Simulation summary

HSE06 hybrid DFT run on Li2CoGeS4 in Pc, No. 7, neutral antisite lithium on the germanium sublattice (Li(Ge)), 32-atom cell finished: calculated HOMO-LUMO gap = 0.691 eV, net spin magnetization integrated over the cell = 15 Bohr magnetons, highest spin magnetic moment among all atomic sites = 2.745 Bohr magnetons
vdW-DF3-opt1 run on In5Al2PAs6 in Imm2, No. 44, tin substitutional on indium (Sn(In)) (site 2 of 5), 1 in 10 finished: calculated HOMO-LUMO gap = 0.000 eV
DD-r2SCANH run on indium niobate (InNbO4) in C2/m, No. 12, lead substitutional on indium (Pb(In)), 1 in 6 finished: calculated HOMO-LUMO gap = 2.071 eV, net spin magnetization integrated over the cell = 1 Bohr magnetons, highest spin magnetic moment among all atomic sites = 0.205 Bohr magnetons
DFT (PBEsol) run on ZnSnPSb in I2_12_12_1, No. 24, oxygen substitutional on phosphorus (O(P)), 1 in 8 finished: calculated HOMO-LUMO gap = 0.000 eV
HSE06 hybrid DFT run on Hf4O in R-3, No. 148 finished: calculated HOMO-LUMO gap = 0.000 eV
HSE06 hybrid DFT run on Bi5Sb7 in Cm, neutral Sb-on-Bi antisite (site 1 of 3), 36-atom cell finished: calculated HOMO-LUMO gap = 0.046 eV
optB88-vdW run on ordered GaP0.2Sb0.8 in I-4, No. 82 finished: calculated HOMO-LUMO gap = 0.173 eV
HSE06 hybrid DFT run on VNbW2O10 in P4mm finished: calculated HOMO-LUMO gap = 0.841 eV, highest spin magnetic moment among all atomic sites = 0.984 Bohr magnetons